[HISS] defect complex of an oxygen vacancy and an added nitrogen atom near the a-HfO2/a-SiO2 heterointerface, z = 1.2 Å into amorphous HfO2, with z = 0 at interface 1 (remark: one site in one model; a nearby site is lower; a lower state of another sort isn't counted; a lower structure may be missing; not checked against measurements): energy of reaction for passivation, atoms referenced to N2 molecules, Fermi energy at midgap of a-HfO2 (negative = exothermic) = 0.60 eV, ΔE of the reaction defect + NH3 → passivated defect + 3/2 H2 at E_F = midgap of amorphous HfO2 (ΔE < 0 exothermic) = 1.83 eV
[HSE06] defect complex of an oxygen vacancy and an added nitrogen atom near the a-La2O3/a-SiO2 heterointerface, z = 0.5 Å into amorphous La2O3, with z = 0 at interface 1 (remark: one site in one model; not checked against measurements): energy of reaction for passivation, atoms referenced to N2 molecules, Fermi energy at midgap of a-La2O3 (negative = exothermic) = -0.68 eV, ΔE of the reaction defect + NH3 → passivated defect + 3/2 H2 at E_F = midgap of amorphous La2O3 (ΔE < 0 exothermic) = 0.44 eV
[HISS] vacant O site with nitrogen introduced, located close to where amorphous Al2O3 meets the (001) face of bixbyite In2O3, depth into In2O3 (bixbyite) from interface 1: 2.4 Å (remark: one site in one model; the defect moves or rebonds away from this site; includes a wider rearrangement of the stack; an unsure charge correction; not checked against measurements): defect passivation energy for atom exchange with N2 molecules at a mid-gap Fermi level in bixbyite-type In2O3 (negative when exothermic) = 1.50 eV, passivation reaction energy (negative if exothermic) from NH3, releasing 3/2 H2 (Fermi level at mid-gap of bixbyite In2O3) = 2.73 eV
[HSE06] N at an O vacancy near the interface of a HfO2/SiO2 stack on Si(001), 0.1 Å from the upper (001) face of Si, interface 1, into amorphous SiO2 (remark: one site in one model; not checked against measurements): energy change on passivation, with atoms exchanged with N2 molecules and the Fermi level at the centre of the silicon band gap (negative if energy is released) = -0.32 eV, energy change on passivation by NH3, giving off 3/2 H2, with the Fermi level at the centre of the silicon band gap (negative if energy is released) = 0.79 eV
[HSE06] defect complex of an oxygen vacancy and an added nitrogen atom near the a-Al2O3/a-InGaZnO4 heterointerface, z = 0.2 Å into amorphous InGaZnO4, with z = 0 at interface 1 (remark: one site in one model; a lower structure may be missing; the defect moves or rebonds away from this site; includes a wider rearrangement of the stack; its depth differs with its charge; not checked against measurements): energy of reaction for passivation, atoms referenced to N2 molecules, Fermi energy at midgap of a-InGaZnO4 (negative = exothermic) = -0.79 eV, ΔE of the reaction defect + NH3 → passivated defect + 3/2 H2 at E_F = midgap of amorphous InGaZnO4 (ΔE < 0 exothermic) = 0.32 eV